{"formula": "gaseous WHF2", "case": "name: difluorohydridotungsten", "xc": "ωB97X-D3(BJ)", "remark": "a ground state's spin is unsure", "W–H interatomic distance [Å]": 1.723, "W–F distance (center to ligand) [Å]": 1.873, "F–W–F interatomic angle [deg]": 126, "F–W–H angle [deg]": 117}
{"formula": "gaseous WH4", "case": "name: tungsten tetrahydride", "xc": "ωB97X-D3(BJ)", "W–H distance (center to ligand) [Å]": 1.707, "H–W–H interatomic angle [deg]": 109}
{"formula": "gaseous WHF⁺", "case": "quartet, cation of: fluorohydridotungsten", "xc": "ωB97X-D3(BJ)", "W–H interatomic distance [Å]": 1.683, "W–F interatomic distance [Å]": 1.783, "F–W–H angle [deg]": 116}
{"formula": "gaseous WH3", "case": "name: tungsten trihydride", "xc": "ωB97X-D3(BJ)", "W–H distance (center to ligand) [Å]": 1.715, "minimum bond angle θ(H–W–H) [deg]": 112, "maximum H–W–H valence angle [deg]": 113}